PET-OMat-S (machine-learned potential) gives NiAuZn3 in P21/m a ΔHf of -0.2 eV/atom. GGA-PBEsol gives the (010) surface of BaHOBr in Pnma (8.6 Å film) an E_vac − E_CBM of 2.1 eV. r2SCAN+D4 predicts that a neutral fluorine vacancy (site 4 of 4) in gallium(III) fluoride (GaF3) in Cmcm (24-atom cell, Ga-rich) has an E_form of 2.1 eV. HISS predicts that TiNb2Ru3(10-10) surface in P-3m1 (15.2 Å film) (remark: doubtful: it includes the strain energy of another functional's geometry) has a surface energy of 2.7 J/m². optB88-vdW predicts that a neutral zirconium vacancy in Zr2Zn3 in P4/mbm (30-atom cell, Zr-rich) (remark: doubtful: it includes the strain energy of another functional's geometry) has an E_form of 3.0 eV. PET-MAD-S 1.6 (machine-learned potential) gives RbSbTe2 in R3m a bulk modulus B of 25 GPa. HSE06 gives Fe3PtNi2 in P4/mmm (remark: doubtful: it includes the strain energy of another functional's geometry) a ΔHf of -0.3 eV/atom. r²SCAN gives Ba8N4BrClI2 in P2/m (remark: doubtful) an electron effective mass m* of 0.57 mₑ. HISS gives Al2In4N4SbP in Cm a mean atomic volume of 17 Å3/atom. r2SCAN+D3(BJ) gives P substituting for C in NaCN4H3O in Pmma (1 in 4) a ΔE_sub of 1.9 eV. HSE06 predicts that a neutral boron vacancy in Ca3Ir2B in C2/c (24-atom cell, from the pure elements) (remark: doubtful: it includes the strain energy of another functional's geometry) has an E_form of 1.4 eV. HSE06 predicts that PdRhSe3(10-10) surface in R-3 (7.3 Å film) has a calculated band gap of 0.0 eV.